Simulation summary

Crystal	Case	Functional	Remark	Shortest H-bond length H···A (accepted from O) [Å]	Height z (z = 0 at the top heavy atom of the adsorbate-free surface) [Å]
amorphous Ta₂O₅ with 4.7 OH groups/nm²	Cl atom (no bond to the surface; accepting 3 H bonds from O) of reacted SiMe3Cl (split into C3H9Si (on O) and Cl (with no bond to the surface)), adsorbate coverage of 0.79 per nm²	r2SCAN+rVV10	one small patch, and a learned potential made the glass; the surface is metastable, as it has a lower form; other products may be lower	1.91	0.9